At the MACE-MPA-0+D3(BJ) (machine-learned potential) level, LaNbO$_6$Pb$_2$ (space group Amm2, no. 38) shows a lowest optical phonon at the zone centre (negative if imaginary) of 48.26 cm⁻¹.
According to PET-OMAD-S (machine-learned potential), Si6C5Ge (space group Cm) (+1% biaxial strain in the (001) plane, other dimensions held) has an energy relative to the unstrained cell of 3.368 meV/atom and a mean in-plane stress, positive in tension of 4.456 GPa.
At the PBE level, tetragonal potassium niobate shows an energy relative to the Amm2 structure of 2.15 meV/atom.
According to PBEsol, Al$_8$MoTi$_3$ (space group Imm2, no. 44) has a volume of 15.4 Å³ per atom.